compound, symmetry, case, theory, result
orthorhombic YTi2O5, Pmn21, -, "Meep, on r2SCAN+U with the gap of HSE06", wire grid polariser extinction ratio (ER) at 365 nm 0.7 dB; WGP transmittance T at λ = 365 nm 94 %
orthorhombic Y2RuB6, Pbam, -, "r2SCAN, quasi-harmonic to first order", "mean linear thermal expansion coefficient at room temperature from r2SCAN 6.0 ppm/°C; average linear thermal expansion coefficient from 300 to 1000 K calculated with r2SCAN 7.7 ppm/°C; Grüneisen γ (300 K, r²SCAN) 1.41; αV BT (300 K, r²SCAN) 3.61 MPa/K"
tetragonal Bi2Sb, I4/mmm, -, r2SCAN+rVV10, volume 34 Å³ per atom
orthorhombic Mo2RuAl4B2, Pmmm, -, r2SCAN, "r2SCAN square-wire resistivity ρ (w = 8 nm, T = 300 K, any SOC correction included) 17.2 uOhm cm; Drude momentum relaxation time of electrons at room temperature in r2SCAN, with any spin-orbit coupling correction included 21.0 fs; electrical resistivity due to phonon scattering at 77 K in the Ziman approximation, using r2SCAN with any correction for spin-orbit interaction 1.49 uOhm cm; Drude plasma energy at the r2SCAN level, with any correction for the spin-orbit interaction 3.79 eV; relative increase in electron-phonon resistivity with temperature at room temperature in r²SCAN (spin-orbit correction included, if any) 0.422 % per K; ratio of the largest to the smallest principal resistivity 350.35"
Ti5ZnB4N, Pmmm, -, r2SCAN, volume 11 Å³ per atom
orthorhombic PbMnVO5, Pbam, -, r2SCAN, ρ_calc 6.56 g/cm^3; energy above the lowest-energy combination of other phases 47 meV/atom; E_coh per atom 5.23 eV/atom
tetragonal thallium indium diselenide, -, -, r2SCAN+rVV10, formation energy from the elements -0.7 eV/atom
W4Se5S3, R3m, -, HSE06, theoretical smallest direct gap 2.02 eV
cubic Hf4Ru7As6, Im-3m, oxygen interstitial defect, r2SCAN, binding energy of a single interstitial O atom 1.27 eV; volume occupied by a single inserted O atom 11.7 Å^3; ΔM_tot of the cell on adding one O atom 0.00 Bohr magnetons
La5Bi2O12, C2/m, -, r2SCAN, "reflectivity difference ΔR between polarisations at λ = 633 nm 7 points; average interband ε2 from 800 to 2500 nm 0.0; volume-normalized absorption cross-section of a small spherical particle in water, averaged over λ = 700–1350 nm 0.5 μm² per μm³; volume-normalized absorption cross-section of a small spherical particle in water, averaged over λ = 400–700 nm 2.3 μm² per μm³"
Zr3TiBe2B6, P6/mmm, spin-orbit: if heavy, r2SCAN, "r2SCAN square-wire resistivity ρ (w = 8 nm, T = 300 K, any SOC correction included) 26.6 uOhm cm"
Li12Al3Si4, I-43d, -, PBEsol, ρ_calc 1.62 g/cm^3; energy above the lowest-energy combination of other phases 104 meV/atom; DOS(EF) 0.32 per eV per atom